At the LC-ωPBE-D3(BJ)/SMD//B3LYP-D4 level, the combined attack of HF and H3O⁺ on SiF3–OB(OH)2 with Si–O bond rupture in water (molecular model of borosilicate glass) (3 more waters included explicitly, 1 mol dm⁻³ etchant with its components already associated, proceeds associatively) (remark: this method missed its lab check) shows a G_rel of the reactant complex (RC) at 25 °C, with the infinitely separated reactants set to zero of 32.4 kJ/mol, an activation free energy ΔG‡ from the isolated reactants to TS1 at 25 °C (H transfer with formation of the Si-F bond) of 52.7 kJ/mol, a relative Gibbs energy of intermediate 1 (adduct, 25 °C, separated reactants = 0) of 15.4 kJ/mol, a relative Gibbs energy of the adduct INT2 (25 °C, separated reactants as zero) of 17.9 kJ/mol, a ΔG‡ for Si-O bond cleavage via TS3 measured from the separated reactants at 25 °C of 25.2 kJ/mol and a free energy of the product complex with respect to the isolated reactants at 25 °C of 17.7 kJ/mol.

At the r²SCAN-D4/SMD//B3LYP-D4 level, the aqueous cleavage of the Si-O bond of SiF2-O in the ring SiF2O(SiH2O)2 (a cluster model of strained SiO2) by water (helped by H3PO4) (3 extra explicit H2O, [etchant] = 1 M, associative pathway) (remark: this method missed its lab check) shows a G_rel of the reactant complex (RC) at 25 °C, with the infinitely separated reactants set to zero of 17.6 kJ/mol, a ΔG_TS1 relative to the sum of the isolated reactants (Si–O bond making, T = 25 °C) of 47.1 kJ/mol, a relative Gibbs energy of intermediate 1 (adduct, 25 °C, separated reactants = 0) of 30.0 kJ/mol, a relative Gibbs energy of the adduct INT2 (25 °C, separated reactants as zero) of 33.9 kJ/mol and a free energy of the product complex with respect to the isolated reactants at 25 °C of 3.0 kJ/mol.

According to ωB97M-V/SMD//B3LYP-D4, the bond-cleaving attack of HF, accompanied by H3PO4, on the Si–N bond of the Si3N4 cluster model Si(OH)3-N(SiH3)2 in water (3 more waters included explicitly, 1 mol dm⁻³ etchant with its components already associated, proceeds associatively) (remark: this method missed its lab check) has a G_rel of the reactant complex (RC) at 25 °C, with the infinitely separated reactants set to zero of 23.6 kJ/mol, a ΔG_TS1 relative to the sum of the isolated reactants (Si–F bond making, T = 25 °C) of 58.1 kJ/mol, a relative Gibbs energy of intermediate 1 (adduct, 25 °C, separated reactants = 0) of 39.1 kJ/mol, a free energy of the second transition state (2 hydrogen transfers) with respect to the isolated reactants at 25 °C of 42.1 kJ/mol, a relative Gibbs energy of the adduct INT2 (25 °C, separated reactants as zero) of 25.9 kJ/mol and a ΔG‡ for H transfer via TS3 measured from the separated reactants at 25 °C of 48.0 kJ/mol.

According to ωB97M-V/SMD//B3LYP-D4, the cleavage of the Si–O bond by aqueous HF2⁻ in the Si(OH)3-OSi(OH)F2 cluster model of SiO2 (3 extra explicit H2O, [etchant] = 1 M, associative pathway) (remark: this method missed its lab check) has a G_rel of the reactant complex (RC) at 25 °C, with the infinitely separated reactants set to zero of 0.6 kJ/mol, a ΔG_TS1 relative to the sum of the isolated reactants (Si–F bond making, T = 25 °C) of 21.2 kJ/mol, a ΔG_IM relative to the sum of the isolated reactants (adduct intermediate, T = 25 °C) of 6.8 kJ/mol, a Gibbs free energy ΔG at 25 °C of the second transition state, in which the Si–O bond breaks and H is transferred, referenced to infinitely separated reactants of 29.5 kJ/mol and a free energy of the product complex with respect to the isolated reactants at 25 °C of -14.5 kJ/mol.

According to ωB97M-V/SMD//B3LYP-D4, Si–O scission (cluster: Si(CH3)3-OSiH3, model for: low-k SiCOH, etchant: aq. F⁻) (3 extra explicit H2O, [etchant] = 1 M, associative pathway) (remark: this method missed its lab check) has a G_rel of the reactant complex (RC) at 25 °C, with the infinitely separated reactants set to zero of 35.8 kJ/mol, a ΔG_TS1 relative to the sum of the isolated reactants (Si–F bond making, T = 25 °C) of 85.9 kJ/mol, a ΔG_IM relative to the sum of the isolated reactants (adduct intermediate, T = 25 °C) of 74.9 kJ/mol, a relative free energy of TS2 at 25 °C (Si-O cleavage, separated reactants taken as zero) of 82.6 kJ/mol and a free energy of the product complex with respect to the isolated reactants at 25 °C of 55.0 kJ/mol.

At the DLPNO-CCSD(T)/CBS//B3LYP-D4 plus ωB97M-V/SMD solvation level, the aqueous cleavage of the Si-F bond of Si(OSiH3)(OH)2-F (a cluster model of fluorinated SiO2) by water (associative route in pure H₂O, 3 explicit waters in addition to the reactants) (remark: this method missed its lab check) shows a G_rel of the reactant complex (RC) at 25 °C, with the infinitely separated reactants set to zero of 13.2 kJ/mol, a ΔG_TS1 relative to the sum of the isolated reactants (Si–O bond making, T = 25 °C) of 42.5 kJ/mol, a relative Gibbs energy of intermediate 1 (adduct, 25 °C, separated reactants = 0) of 35.8 kJ/mol, a G(TS2) − G(separated reactants) for H transfer at 25 °C of 59.5 kJ/mol, a relative Gibbs energy of the adduct INT2 (25 °C, separated reactants as zero) of 58.6 kJ/mol and a ΔG‡ for Si-F bond cleavage via TS3 measured from the separated reactants at 25 °C of 84.4 kJ/mol.

At the PBE0-D3(BJ)/SMD//B3LYP-D4 level, the aqueous cleavage of the Si-O bond of Si(C3H7)(OH)2-OSiH3 (a cluster model of a low-k film or a silane's monolayer) by acid hydrolysis with H3O⁺ (3 extra explicit H2O, [etchant] = 1 M, associative pathway) (remark: this method missed its lab check; probably too high, as the hydronium must stay beside the bond) shows a G_rel of the reactant complex (RC) at 25 °C, with the infinitely separated reactants set to zero of 24.7 kJ/mol, a ΔG_IM relative to the sum of the isolated reactants (adduct intermediate, T = 25 °C) of 90.7 kJ/mol, a Gibbs free energy ΔG at 25 °C of the second transition state, in which the Si–O bond breaks and H is transferred, referenced to infinitely separated reactants of 89.3 kJ/mol and a free energy of the product complex with respect to the isolated reactants at 25 °C of 44.3 kJ/mol.

According to PBE0-D3(BJ)/SMD//B3LYP-D4, the aqueous cleavage of the Sn-O bond of Sn(OH)3-OGa(OH)2(H2O) (a cluster model of an oxide of In, Ga, Zn or Sn, such as IGZO or ITO) by H3PO4 (3 extra explicit H2O, [etchant] = 1 M, incoming ligand coordinates to the metal first) (remark: this method missed its lab check; includes the metal's uptake of water; the metal may hold too few waters; forms with a further bridge, which can be much lower, were left out) has a G_rel of the reactant complex (RC) at 25 °C, with the infinitely separated reactants set to zero of -41.0 kJ/mol, a ΔG_TS1 relative to the sum of the isolated reactants (Sn–O bond making, T = 25 °C) of -28.9 kJ/mol, a G_rel of the 1st intermediate (intact bond, new metal-bound group other than H2O, T = 25 °C, referenced to separated reactants) of -47.3 kJ/mol, a free energy of the second transition state (2 hydrogen transfers) with respect to the isolated reactants at 25 °C of -47.8 kJ/mol, a relative Gibbs energy ΔG of INT2 (bond uncleaved, incoming non-water group bound to the metal, 25 °C, separated reactants as zero) of -92.7 kJ/mol and a TS3 free energy referenced to the free reactants (Sn-O bond making, 25 °C) of -69.0 kJ/mol.

According to ωB97M-V/SMD//B3LYP-D4, Ge-Si bond oxidation in an aqueous medium with HO2⁻ as the oxidant (SiGe represented by a Ge(SiH3)(OH)2-SiH3 cluster) (extra explicit H2O: 6, etchant: 1 mol/L, reaction type: multistep oxidation) (remark: this method missed its lab check) has a G_rel of the reactant complex (RC) at 25 °C, with the infinitely separated reactants set to zero of 8.4 kJ/mol, a ΔG_TS1 relative to the sum of the isolated reactants (Si–O bond making, T = 25 °C) of 20.0 kJ/mol, a Gibbs free energy of the intermediate (bond intact) relative to the separated reactants at 25 °C of 4.7 kJ/mol, a Gibbs energy of the second transition state relative to the separated reactants (Ge-O forms, Ge-Si breaks, O-O breaks and H transfer, 25 °C) of 13.9 kJ/mol and a free energy of the product complex with respect to the isolated reactants at 25 °C of -455.8 kJ/mol.

At the r²SCAN-D4/SMD//B3LYP-D4 level, the aqueous cleavage of the Si-O bond of Si(NH2)(OH)2-OSiH3 (a cluster model of silicon oxynitride) by F⁻ (3 further explicit waters, etchant at 1 mol/L, associative path) (remark: this method missed its lab check) shows a G_rel of the reactant complex (RC) at 25 °C, with the infinitely separated reactants set to zero of 5.2 kJ/mol, a ΔG_TS1 relative to the sum of the isolated reactants (Si–F bond making, T = 25 °C) of 30.9 kJ/mol, a ΔG_IM relative to the sum of the isolated reactants (adduct intermediate, T = 25 °C) of 19.5 kJ/mol, a relative free energy of TS2 at 25 °C (Si-O cleavage, separated reactants taken as zero) of 49.9 kJ/mol and a free energy of the product complex with respect to the isolated reactants at 25 °C of -0.1 kJ/mol.

According to r²SCAN-D4/SMD//B3LYP-D4, Si–Ge bond oxidation in Si(SiH3)2(OH)-GeH3 (SiGe cluster model) by aqueous H2O2 (extra explicit H2O: 3, etchant: 1 mol/L, reaction type: multistep oxidation) (remark: this method missed its lab check) has a G_rel of the reactant complex (RC) at 25 °C, with the infinitely separated reactants set to zero of 12.1 kJ/mol, a relative Gibbs energy of intermediate 1 (adduct, 25 °C, separated reactants = 0) of 60.2 kJ/mol, a G(TS2) − G(separated reactants) for H transfer at 25 °C of 61.6 kJ/mol, a relative Gibbs energy of the adduct INT2 (25 °C, separated reactants as zero) of 63.5 kJ/mol, a Gibbs energy of the third transition state relative to the separated reactants (Ge-O forms, Si-Ge breaks, O-O breaks and 2 H transfers, 25 °C) of 56.1 kJ/mol and a free energy of the product complex with respect to the isolated reactants at 25 °C of -422.0 kJ/mol.

According to LC-ωPBE-D3(BJ)/SMD//B3LYP-D4, the aqueous cleavage of the Si-N bond of Si(SiH3)(NH2)2-NHSiH3 (a cluster model of silicon-rich nitride) by water (associative route in pure H₂O, 3 explicit waters in addition to the reactants) (remark: this method missed its lab check) has a G_rel of the reactant complex (RC) at 25 °C, with the infinitely separated reactants set to zero of 14.0 kJ/mol, a ΔG_TS1 relative to the sum of the isolated reactants (Si–O bond making, T = 25 °C) of 69.5 kJ/mol, a relative Gibbs energy of intermediate 1 (adduct, 25 °C, separated reactants = 0) of -10.6 kJ/mol, a G(TS2) − G(separated reactants) for H transfer at 25 °C of 28.6 kJ/mol, a relative Gibbs energy of the adduct INT2 (25 °C, separated reactants as zero) of 25.8 kJ/mol and an Int3 adduct free energy vs. free reactants (25 °C) of 7.0 kJ/mol.